Nb1 S2 Se1 Te1 W1 [Pm, No. 6] / HSE (remark: doubtful: it includes the strain energy of another functional's geometry) / energy of mixing from WNbS2Se2 and WNbS2Te2 in the R3m structure: -7.634 meV/atom
W2Nb2S4Te3Se [Pm] / LAK (remark: doubtful: it includes the strain energy of another functional's geometry) / energy of mixing from WNbS2Se2 and WNbS2Te2 in the R3m structure: -4.428 meV/atom